According to r2SCAN, the Ru_Cu-N_i pair in Cu (space group Fm-3m) (cell with 108 lattice sites, defect–defect distance 4.08 Å, 1 bridging host atom, N 6-fold coordinated to Cu) (remark: not checked against measurements; may not be converged with the k-mesh) has a binding energy (positive for attraction) of 0.018 eV.